When the hexagonal Sn₂V(0001) surface in P6₄22 (9.7 Å slab) is calculated with hybrid DFT (HSE06), the computed band gap E_g is 0.00 eV. When a Ga substitutional on Sn (GaSn) in zinc-blende Si₀.₅Sn₀.₅ (1/16 substitution) is calculated with SevenNet-0+D3(BJ) (machine-learned potential), the substitution energy is -0.20 eV. When a P substitutional on C (PC) in cubic Ru₃HfC in Pm3̄m (1/8 substitution) is calculated with r²SCAN+SOC, the substitution energy is 1.13 eV. When the tetragonal InZn₃Ca₄(100) surface in I4/mmm (5.2 Å slab) is calculated with N12, the D(E) averaged from about 0.2 eV below to about 0.2 eV above E_F is 0.681 states/eV per atom. When the (100) surface of Ge2STe in P21/m (5.8 Å film) is calculated with HSEsol+SOC (remark: doubtful: the cell's symmetry or starting geometry may have kept it from a lower structure), the ionisation energy is 4.57 eV. When a neutral Zn vacancy in Y4Au3Zn in P4/mmm (32-atom cell) is calculated with r²SCAN+SOC, the D(E) averaged from about 0.4 eV below to about 0.4 eV above E_F is 0.617 states/eV per atom. When trigonal Ni₃PdGeSi in P3m1 is calculated with hybrid DFT (HSE06) (remark: doubtful: it includes the strain energy of another functional's geometry), the heat of formation is -0.45 eV atom⁻¹. When the (001) surface of TiTaO4 in P2/c (5.0 Å film) is calculated with r²SCAN+SOC, the CBM depth below vacuum is 4.08 eV. We ran PET-OMat-S (machine-learned potential) on Si substituting for S in InS in Pnnm (1 in 16) and found that its substitution energy is 2.32 eV. When a Sb substitutional on Si (SbSi) in reidite (ZrSiO₄) in I4₁/a (1/8 substitution) is calculated with ωB97X, the computed HOMO-LUMO energy gap ΔE_HL is 6.070 eV, the cell spin magnetic moment is 1 Bohr magnetons and the highest spin moment of any atom is 0.386 Bohr magnetons. When tetragonal Pd₂RhV₂ in I4/mmm is calculated with r²SCAN+SOC, the D(E) averaged from about 0.2 eV below to about 0.2 eV above E_F is 0.695 states/eV per atom. When rhombohedral Sc₂C in R3̄m is calculated with DFT (r2SCAN), the D(E) averaged from about 0.4 eV below to about 0.4 eV above E_F is 0.620 states/eV per atom. We ran DFT-PBEsol on the (100) surface of Mg3Rh2Zn4 in C2/m (8.3 Å film) and found that its electron work function is 3.87 eV. We ran r²SCAN-L on tetragonal ordered HfTaTe₀.₂₅Se₀.₇₅ in I4mm (remark: doubtful: it includes the strain energy of another functional's geometry) and found that its heat of formation is -0.71 eV atom⁻¹. When the tetragonal PdSc₂Si₂(100) surface in P4/mbm (12.6 Å slab) is calculated with DFT (r2SCAN), the electron work function is 3.63 eV. When a neutral Si antisite on the Ge site (SiGe) (site 2 of 2) in trigonal SnSi₄C₃Ge₂ in P3m1 (calculated in a cell of 30 atoms) is calculated with DFT (r2SCAN), the average nearest-neighbor outward relaxation at the defect site is -0.029 Å and the largest displacement of a host atom is 0.030 Å. When the tetragonal LiNaSeO₄(100) surface in I4̄ (13.2 Å slab) is calculated with hybrid DFT (HSE06), the mean NN distance is 1.773 Å, the film thickness t from the outermost nuclear positions is 12.53 Å and the shortest interatomic distance is 1.622 Å. We ran PET-MAD-S 1.6 (machine-learned potential) on rhombohedral SnAg₅ in R32 and found that its volume per atom is 18.3 Å3/atom. When orthorhombic CoLaSr in Cmcm is calculated with PET-OMat-S (machine-learned potential), the volume per atom is 34.1 Å3/atom. We ran PBEsol+SOC on tetragonal InMn in P4/mmm and found that its magnetization M is 1.38 μB/atom. We ran hybrid DFT (HSE06) on the (100) surface of V5Mo2 in C2/m (9.0 Å film) and found that its D(E) averaged from about 0.2 eV below to about 0.2 eV above E_F is 0.630 states/eV per atom. We ran r²SCAN-L on orthorhombic AuCuBaP₄ in Fdd2 (remark: doubtful: it includes the strain energy of another functional's geometry) and found that its heat of formation is -0.46 eV atom⁻¹. When orthorhombic MoW₄Nb in Amm2 is calculated with PET-MAD-S 1.6 (machine-learned potential), the minimum optical phonon frequency ω_min at the Γ point (imaginary modes negative) is 111.4 1/cm. When tetragonal MgBaAsH in P4/nmm is calculated with hybrid DFT (HSE06), the computed band gap E_g is 2.01 eV. We ran DFT (r2SCAN) on tetragonal VWO₄ in P4̄2₁m and found that its computed band gap E_g is 0.00 eV. We ran r²SCAN-L on a neutral Pt antisite on the Hf site (PtHf) in trigonal Al₃NiPt₂Hf₃ in P31m (vs. pure elements, 27 atoms/cell) (remark: doubtful: it includes the strain energy of another functional's geometry) and found that its defect formation enthalpy ΔH_f is 1.04 eV. When the trigonal U₂N₃(0001) surface in P3̄m1 (5.7 Å slab) is calculated with PBEsol+SOC, the highest spin moment of any atom is 1.297 Bohr magnetons and the magnitude of the largest atomic orbital magnetic moment is 1.428 Bohr magnetons. When tetragonal La₂AsSe in P4/mmm is calculated with DFT (LDA) (remark: doubtful: it includes the strain energy of another functional's geometry), the heat of formation is -1.82 eV atom⁻¹. When the (100) surface of WPt5 in Cmmm (5.8 Å film) is calculated with WC (remark: doubtful: it includes the strain energy of another functional's geometry), the E_surf is 2.75 J m-2. When a (010) film of Ba3SnCl2 (about 10 Å thick (on the ordered crystal's own axes), with Pb for the outermost Ba) is calculated with DFT-PBEsol, the electron work function is 4.24 eV. When Sn substituting for Al (site 1 of 2) in MnGaAl in Amm2 (1 in 12) is calculated with DFT (r2SCAN), the D(E) averaged from about 0.4 eV below to about 0.4 eV above E_F is 0.422 states/eV per atom, the spin polarization near the Fermi level is -14.84 %, the cell spin magnetic moment is 23.86 Bohr magnetons and the highest spin moment of any atom is 2.491 Bohr magnetons. When a Si substitutional on O (SiO) (site 1 of 2) in h-WO₃ in P6/mmm (dopant: Si, 3.7%) is calculated with vdW-DF-C09, the computed width of the largest electronic gap close to E_F is 1.059 eV and the computed HOMO-LUMO energy gap ΔE_HL is 0.000 eV. In experiments on WO3 (hexagonal, P6/mmm), the optical gap is 3.17 eV (nanostructure, hydrothermal nanosheet film grown with 20% ethanol, UV-Vis Tauc plot).